First-principles data

amorphous InGaZnO4 (cooled at 3 K/ps), O atom (bonded to 1 In and 3 Zn; 3.66 Å from the defect) at an O vacancy (charge +2; the missing O was bonded to 2 Ga and 2 Zn; nearest metals Ga at 2.1 Å, Zn at 2.2 Å, Zn at 2.3 Å, Ga at 2.3 Å and In at 3.4 Å)
functional: r2SCAN
remark: not checked against measurements; a learned potential made the glass; without the cell's charged background, about 0.2 eV higher per unit of positive charge; with the core hole its sign may differ
initial-state O 1s binding-energy shift (relative to its element's mean in the defect-free film): -0.25 eV
initial-state O 1s binding-energy shift (relative to the same atom without the defect): 0.20 eV

gaseous ZrEtCl⁻, doublet, anion of: chloro(ethyl)zirconium
functional: ωB97X-D3(BJ)
zero-point energy: 1.705 eV

acetylacetone dissociation (Hacac* → acac* + H*) on Ir(211), Hacac: acetylacetone (enol), acac: acetylacetonate
functional: rev-vdW-DF2
O-H distance in the transition state (breaking bond): 1.33 Å
magnitude of the transition state's imaginary frequency (rigid slab): 1355 cm-1
net Bader charge on the adsorbate in the transition state: -0.31 e
zero-point correction to the forward barrier: -0.20 eV

monoclinic HfO2(-111) hydroxylated to 2.3 bridged and 2.3 terminal OH groups/nm², surface Hf atom (bonded to 6 O, and to N of the adsorbate; 1.5 Å below the adsorbate-free surface's top heavy atom) beside intact adsorbed HfCp(NMe2)3, areal coverage of 0.76 per square nanometer
functional: HSE06 ΔSCF on r2SCAN+rVV10 geometries
remark: its lab check passed, but had no case like this; less sure for a transition metal in a compound
core-level Hf 4f7/2 binding-energy shift (relative to the substrate's own line): 0.15 eV

post-reactive complex in the gas-phase reaction of InF3 with HCl to give InClF2 and HF, spin multiplicity 1
functional: ωB97X-D3(BJ)
H-F distance (bond that the reaction forms): 0.98 Å
H-F Mayer bond order (bond that the reaction forms): 0.79

a regular Al-O bond near the interface of Al2O3 on As-terminated In0.5Ga0.5As(001), 1.0 Å into the amorphous Al2O3 from interface 1, the upper As-terminated (001) face of In0.5Ga0.5As against Al2O3, total charge 0, reaction: Al-O + H2 → Al-H + H-O
functional: r2SCAN+rVV10
remark: one path at one site in one model; the bonds that change differ from those named; not checked against measurements
forward barrier: 2.21 eV
reverse barrier: 0.29 eV
reaction energy (final less initial state): 1.92 eV

bare W(110), H2 adsorbed on a full inhibitor layer of methanesulfonic acid (bound by MeSO3H → CH3SO3* + ½ H2; 6.1 per nm²), 1.48 nm² cell
functional: transition-state theory on optB88-vdW//r2SCAN+rVV10
remark: r2SCAN+rVV10 missed its lab check on layers' densities and losses
Arrhenius activation energy of molecular desorption (250 °C): 0.01 eV
log10 of the rate constant of molecular desorption in s⁻¹ (150 °C): 12.6
log10 of the rate constant of molecular desorption in s⁻¹ (250 °C): 12.7
log10 of the rate constant of molecular desorption in s⁻¹ (350 °C): 12.7
log10 of the rate constant of molecular desorption in s⁻¹ (450 °C): 12.6

amorphous oxide with a metal composition of In:Ga:Zn = 1:3:2, Zn atom (neighbours O at 1.94, 1.95, 1.95 and 2.06 Å; nearest metal Ga at 3.10 Å; 2.58 Å from the defect) at interstitial H (charge +1; as a hydroxyl; nearest metals Zn at 2.5 Å, In at 2.5 Å, Ga at 2.5 Å, Zn at 2.6 Å and In at 2.7 Å)
functional: r2SCAN
remark: not checked against measurements; a learned potential made the glass; without the cell's charged background, about 0.2 eV higher per unit of positive charge; with the core hole its sign may differ
initial-state Zn 1s binding-energy shift (relative to its element's mean in the defect-free film): 0.18 eV
initial-state Zn 1s binding-energy shift (relative to the same atom without the defect): 0.38 eV

gaseous tris(methylcyclopentadienyl)scandium (Sc(MeCp)3), C atom (bonded to H, 2 C and Sc; C-C 1.41 Å, C-Sc 2.67 Å; one of 6 alike), in the isolated-molecule limit
functional: r2SCAN on r2SCAN+rVV10 geometries
Bader charge of C (ground state): -0.02 e
Bader charge of C (with the core hole, counting its charge): -1.29 e

amorphous InGaO_x (In/Ga = 1/1), In atom (with a share of the trapped electrons; neighbours O at 2.08, 2.14, 2.19 and 2.21 Å; nearest metal In at 2.93 Å; 2.53 Å from the defect) at interstitial H (charge -1; as a hydroxyl; nearest metals Ga at 2.3 Å, In at 2.5 Å, In at 2.7 Å, In at 2.7 Å and In at 2.9 Å)
functional: HSE06 on r2SCAN geometries
remark: such values missed their lab check, which had only other elements; a learned potential made the glass; metals trap two of the electrons, and in HSE06 such forms are almost never as stable as charge +1
quadrupole coupling C_Q of ¹¹⁵In: 262 MHz
field-gradient asymmetry η: 0.15

heavily doped GaAs (F-43m) with 3.12% substitution of As by Si ([Si] = 6.9×10²⁰ cm⁻³), neutral dopant in a -43m configuration, repeated periodically, cell clamped at the dopant-free r2SCAN lattice
functional: r2SCAN
remark: not checked against measurements
mean nearest-neighbor distance of Si: 2.380 Å
displacement of Si from the lattice site: 0.00 Å
mean nearest-neighbor distance of the replaced atom in the undoped host: 2.454 Å

bare Rh(111), C atom (bonded to H and 2 C, and to Rh of the surface; one of 2 alike) of intact adsorbed pyrrole, coverage 1.01 per nm²
functional: RPBE ΔSCF on r2SCAN+rVV10 geometries
remark: not checked against measurements
core-level C 1s binding-energy shift (relative to C bonded to H and 2 C in gaseous pyrrole, after adding the adsorbate-free surface's work function): -0.36 eV

TiI4 adsorbed on Si(100)-(2×1), with one Cl on each dimer atom, coverage 0.85 per nm², reacted: split into TiClI3 (with Cl from the surface, unbound) and I (on Si), 1 I-Ti bond opened
functional: r2SCAN+rVV10
remark: not checked against measurements; other products may be lower
reactive adsorption energy from the gas (negative if exothermic): -0.55 eV

beta-Si3N4 (space group P63/m), H on N's site, 2c (on the threefold axis) N site, charge +2, no free-carrier scattering, averaged over directions
functional: HSE06 (partly with r2SCAN force constants) + T-matrix and Boltzmann transport
remark: the same calculation in r2SCAN missed its lab check on dopants that give free carriers; the defect's scattering is probably a little low; this method makes the pure crystal's conductivity far too high; rough, as a distortion around the defect is nearly unstable
lattice thermal conductivity at 300 K (1e17 defects/cm³): 204 W/(m K)
lattice thermal conductivity at 300 K (1e18 defects/cm³): 200 W/(m K)
lattice thermal conductivity at 300 K (1e19 defects/cm³): 171 W/(m K)
lattice thermal conductivity at 300 K (1e20 defects/cm³): 93.7 W/(m K)
lattice thermal conductivity at 300 K (1e21 defects/cm³): 37.8 W/(m K)

amorphous oxide with a metal composition of In:Ga:Zn = 1:1:4, O atom (bonded to 1 Ga and 3 Zn; 3.00 Å from the defect) at an O vacancy holding one H (charge -1; as H on metal; the missing O was bonded to 2 Ga and 1 Zn; nearest metals Ga at 1.8 Å, Zn at 1.9 Å, Ga at 2.7 Å, Ga at 3.1 Å and Ga at 3.4 Å)
functional: r2SCAN
remark: such values missed their lab check; a learned potential made the glass; it may ionize in a larger cell; metals trap two of the electrons, and in HSE06 such forms are almost never as stable as charge +1
quadrupole coupling C_Q of ¹⁷O: -2.46 MHz
field-gradient asymmetry η: 0.66

Cl atom elimination from CHCl2Br upon gas-phase electron capture to leave the CHClBr⁻ anion
functional: PBE0-D3(BJ)//ωB97X-D3(BJ)
remark: not checked against measurements
thermochemical threshold energy at 0 K: 1.73 eV